First-principles data

vdW-DF-C09 predicts that AuF<sub>6</sub>Rb [R-3] has an elastic stiffness c13 of 11.67 GPa, an elastic stiffness c33 of 71.58 GPa, an elastic stiffness c44 of 10.45 GPa, an isotropic Poisson ratio (VRH) of 0.277, a longitudinal acoustic velocity (polycrystalline average) of 3.074 km s⁻¹ and a transverse sound velocity v<sub>t</sub> of the polycrystalline aggregate of 1.706 km s⁻¹. GGA-PBEsol gives PtCuPS2 [Cmc21] a formation energy from the elements of -0.52 eV per atom. vdW-DF gives F<sub>8</sub>MgO<sub>2</sub>TaV [Cm] an average volume per atom of 15.2 A^3/atom. r²SCAN gives ZnTe [R3m] a volumetric mass density of 5.609 g/cc, an average nearest-neighbor distance ⟨d<sub>NN</sub>⟩ of 2.646 angstrom, a lattice constant a of 4.313 angstrom, a unit cell dimension c of 53.21 angstrom and an average nearest-neighbor distance at the 4-coordinate Te site of 2.647 angstrom. As measured, ZnTe (F-43m) has a density of 5.636 g/cm³ (300 K).